formula; space group; method; remark; ΔE_f [eV per atom]
ordered Li₃As₀.₅Sb₀.₅; P6̄m2; PET-OMat-S+D3(BJ) (machine-learned potential); -; -0.70
InPd₉Sn₂; P4/mmm; PBEsol; -; -0.51
AsBaCdF; P4/nmm; PET-MAD-S 1.6 (machine-learned potential); -; -2.11
Cl₆Hf₂Na; P3̄1m; HSE06; -; -1.58
ordered Hg₀.₂₅Mg₀.₇₅S₀.₈₇₅Se₀.₁₂₅; P3m1; MACE-MPA-0 (machine-learned potential); -; -1.08
ordered Hf₀.₅Zr₀.₅O₂; Cmmm; RPA@r2SCAN; -; -3.68
BiPd₆Sr; Cmmm; PBEsol; -; -0.31
Fe₆Ge₄Si₂Zr; P6/mmm; PBEsol; doubtful; -0.46
MgO₆SrTaY; F4̄3m; AM05; doubtful: it includes the strain energy of another functional's geometry; -3.02
IrPb₂; Fm3̄m; MACE-MPA-0 (machine-learned potential); -; 0.15
Al₂GaP₃; Immm; PET-OMat-S (machine-learned potential); -; -0.23
AgIn₅La; P4/mmm; SevenNet-0 (machine-learned potential); -; -0.31